Calculated properties

cubic VCrIrSi(110) surface (F4̄3m), 8.2-Å-thick slab by DFT (PBEsol) → magnetic moment 0.24 μB/atom
orthorhombic NbMo₅PtAg (Pmm2), neutral Mo on the Ag site, 32-atom supercell by r2SCAN meta-GGA → mean outward shift of the defect site's first shell of neighbours -0.021 Å, largest shift of a host atom 0.057 Å